First-principles data

Q: What does CCSD(T)//ωB97X-D3(BJ) give for the vapor-phase ligand metathesis of NbF₅ with BBr₃ giving NbBrF₄ and BBr₂F (remark: not checked against measurements)?
A: The reaction enthalpy at 298 K is -38.7 kJ/mol.